Calculated properties

ωB97M-V//r2SCAN+rVV10 gives Mo(CO)6 adsorbed on a full inhibitor layer of pivalic acid (bound by tBuCOOH + OH* → C5H9O2* + H2O; 2.8 per nm²) on a-SiO₂ slab with 4.1 surface OH per nm² (slab cell with a surface area of 1.45 nm²) (remark: not checked against measurements; one patch of a glass that a learned potential made; the slab has a lower form) a molecular adsorption energy (negative if bound) of -0.60 eV.
rev-vdW-DF2//r2SCAN+rVV10 predicts that (ethylcyclopentadienyl)(pyrrolyl)ruthenium adsorbed on a full inhibitor layer of aniline (bound by aniline → C6H6N* + ½ H2; 1.9 per nm²), less one molecule per cell, on clean Ru(0001) (slab cell with a surface area of 1.57 nm²) (remark: not checked against measurements) has a molecular adsorption energy (negative if bound) of -3.29 eV.